Computed values

| formula | symmetry | system | method | remark | result | experiment |
|---|---|---|---|---|---|---|
| Y4FeGe8 | Pmm2, orthorhombic | - | r²SCAN+rVV10 | - | DOS within ~0.4 eV of E_F 0.412 states/eV per atom; spin polarisation near the Fermi level -15.93 %; maximum local spin moment 2.134 μ_B | - |
| In3NP2 (1 1 0) surface | Cmc21, orthorhombic | film 7.7 angstroms in thickness | HISS | - | valence band maximum below the vacuum level 6.05 eV | - |
| CuNbO3 | P21/c | - | r²SCAN | doubtful | reciprocal of the direction-averaged inverse hole effective mass 2.446 m₀ | - |
| WVO4 (0 1 0) surface | Pbcn, orthorhombic | film 5.5 angstroms in thickness | WC | not the ground state; doubtful: it includes the strain energy of another functional's geometry | surface energy 1.55 J/m² | - |
| CdIn2Se4 | Fmm2, orthorhombic | Pb dopant on an In site (site 2 of 2), 1/8 substitution | HSE | - | theoretical largest energy gap near the Fermi level 0.619 eV; theoretical highest occupied to lowest unoccupied eigenvalue gap 0.000 eV | undoped CdIn2Se4 (α): band gap 1.51 eV (300 K, indirect, unpolarized, absorption) |
| InCrGaF6 | C2 | neutral F interstitial, 27-atom cell | HSE | - | theoretical largest energy gap near the Fermi level 3.334 eV; theoretical highest occupied to lowest unoccupied eigenvalue gap 3.334 eV; total spin magnetic moment of the cell 11 μ_B; maximum local spin moment 3.318 μ_B | - |
| Sc2RuSn (1 1 0) surface | P4/mmm, tetragonal | film 9.1 angstroms in thickness | SCAN+rVV10 | doubtful | DOS within ~0.2 eV of E_F 0.786 states/eV per atom | - |
| Ga4Al3P2As5 | R3m, rhombohedral | In dopant on a Ga site (site 3 of 4), 1/12 substitution | r²SCAN | - | energy of substitution 0.37 eV | - |
| Pt3S2Se2Te2 | P3m1, trigonal | As dopant on a S site (site 2 of 2), 1/8 substitution | OFR2 | - | DOS within ~0.4 eV of E_F 0.284 states/eV per atom | - |
| Mo4SSeTe6 | Cm, monoclinic | neutral Te monovacancy (site 5 of 6), 24-atom supercell | GW (G0W0@PBEsol) | - | theoretical largest energy gap near the Fermi level 0.617 eV; theoretical highest occupied to lowest unoccupied eigenvalue gap 0.617 eV | - |
| Mg11CrSi12O36 | Imm2, orthorhombic | - | r²SCAN+rVV10 | doubtful | theoretical largest energy gap near the Fermi level 1.355 eV | - |
| Ta2NbVN4 | Pmm2, orthorhombic | O dopant on a N site (next to 1 Nb, 3 Ta and 2 V), 1/16 substitution | r²SCAN | - | cell length a 2.905 angstrom; unit cell dimension b 5.656 angstrom; c-axis lattice parameter 5.018 angstrom; average distance from the impurity site to the 6 nearest atoms 2.217 angstrom; volume change per atom 0.154 % | - |